Simulation summary

(11-20)-oriented rhombohedral Ga2GeTe surface [R3m], 4.2 Å thick film
functional: PBE
conduction band minimum below the vacuum level: 3.7 eV